Compound & Space group & Case & Theory & Remark & Formation energy [eV] \\
\hline
V6Ni7 & R-3m & neutral Ni vacancy (6-fold site), 52-atom cell, Ni-rich & GGA-PBEsol & - & 1.71 \\
CaPd6In6 & C2/m & V_Pd× center (site 1 of 2), 26-atom cell, from the pure elements & vdW-DF3-opt2 & doubtful: it includes the strain energy of another functional's geometry & 1.45 \\
Na2ScCrSe4 & P2/m & V_Na× center (site 1 of 2), 32-atom cell, from the pure elements & HSE & doubtful: it includes the strain energy of another functional's geometry & 2.75 \\
Ca2RhPd3Ge4 & P-4m2 & V_Ca× center, 40-atom cell, from the pure elements & MS2 & doubtful: it includes the strain energy of another functional's geometry & 3.34 \\
Ir3Ni & P4/mmm & neutral Ir vacancy (next to 12 Ir), 32-atom cell, Ir-rich & r²SCAN & - & 1.89 \\
ScBiO3 & P-1 & neutral Sc-on-Bi antisite, 30-atom cell, from the pure elements & WC & doubtful: it includes the strain energy of another functional's geometry & -5.10 \\
HfIr2Zn & Fm-3m & V_Hf× center, 32-atom cell, from the pure elements & GGA-PBEsol & - & 5.22 \\
Y3Sc2InN6 & P-3m1 & neutral N vacancy (next to 3 Sc and 3 Y), 48-atom cell, from the pure elements & GGA-PBEsol & - & 3.31 \\
ordered Cd0.5Zn0.5S & P-4m2 & S_i× center, 32-atom cell, from the pure elements & r²SCAN+D4 & - & 1.63 \\
Rb3LaCl6 & R-3 & V_Rb× center (site 2 of 2), 30-atom cell, from the pure elements & r²SCAN & doubtful: it includes the strain energy of another functional's geometry & 5.82 \\
Sn4As3S & Cmmm & V_As× center (site 1 of 2), 32-atom cell, from the pure elements & SevenNet-l3i5 (machine-learned potential) & - & 0.31 \\
ordered Mg0.75Zn0.25O & C2/c & V_Mg× center (site 1 of 2), 32-atom cell, from the pure elements & MACE-MPA-0+D3(BJ) (machine-learned potential) & - & 6.88 \\
ordered Ba0.5Ca0.5RuO4 & R-3 & V_O× center (3-fold site), 36-atom cell, from the pure elements & GGA-PBEsol & doubtful & 2.17 \\
La5Pb3Sb & P63/mcm & V_Sb× center, 36-atom cell, from the pure elements & GGA-PBEsol & - & 1.97 \\
Hg7Se2Te5 & Cm & V_Hg× center (site 7 of 7), 42-atom cell, from the pure elements & AM05 & doubtful: it includes the strain energy of another functional's geometry & 1.72 \\
CaYPt4Sn2 & P-6m2 & V_Sn× center, 32-atom cell, from the pure elements & r²SCAN & - & 2.64 \\
AgGeAsO5 & C2/c & H_i× center, 32-atom cell, from the pure elements & GGA-PBEsol & - & 0.34 \\
Ca2Co4Ge3P & P4mm & V_Co× center (next to 4 Ge), 40-atom cell, from the pure elements & MACE-MPA-0 (machine-learned potential) & - & 0.83 \\
In5Bi & R32 & neutral In vacancy (next to 3 Bi and 9 In), 24-atom cell, In-rich & r²SCAN & doubtful: it includes the strain energy of another functional's geometry & 0.06 \\
Ta3MoSi2C6 & P3m1 & neutral Ta vacancy (site 1 of 3), 48-atom cell, from the pure elements & SevenNet-0 (machine-learned potential) & - & 5.51 \\
Cu4Hf3Sn4 & I-42m & V_Hf× center (site 2 of 2), 33-atom cell, from the pure elements & HSE & doubtful: it includes the strain energy of another functional's geometry & 2.86 \\
HfCoNiSi3 & R3m & Co_i× center, 24-atom cell, from the pure elements & r²SCAN+rVV10 & - & -0.72 \\
K2NaTiOF5 & I4mm & neutral Na-on-K antisite, 30-atom cell, from the pure elements & r²SCAN & - & 0.77 \\
Co2AuSe4 & I41/amd & V_Co× center, 28-atom cell, from the pure elements & HSE & doubtful: it includes the strain energy of another functional's geometry & 3.30 \\
CdSnZn2O4 & Pm & V_Zn× center (site 1 of 2), 32-atom cell, from the pure elements & PET-MAD-S 1.6+D3(BJ) (machine-learned potential) & doubtful: a label or description may not fit the structure that was computed & 4.18 \\
Ta3W2 & I4/mmm & Ta_W× center, 25-atom cell, W-rich & HSE & doubtful: it includes the strain energy of another functional's geometry & 0.40 \\
MgPt9Al2 & P4/mmm & V_Al× center, 48-atom cell, from the pure elements & PET-OMat-S (machine-learned potential) & - & 3.37 \\
Ta3Si5C8 & Pm & V_C× center (site 8 of 8), 32-atom cell, from the pure elements & r²SCAN & - & 1.06 \\
half-Heusler LiAlSi & - & Si_Al× center, 48-atom cell, from the pure elements & r²SCAN+rVV10 & - & 1.31 \\
AsSeCl & - & neutral Cl vacancy in a sheet, 36-atom cell, from the pure elements & HSE & doubtful: it includes the strain energy of another functional's geometry & 1.73 \\
SrGd2Al2O7 & I4/mmm & neutral O vacancy (site 2 of 3), 48-atom cell, from the pure elements & r²SCAN & - & 6.61 \\
Ta3Nb3AsP5 & P1 & Nb_P× center (site 2 of 5), 48-atom cell, from the pure elements & r²SCAN & - & 4.83 \\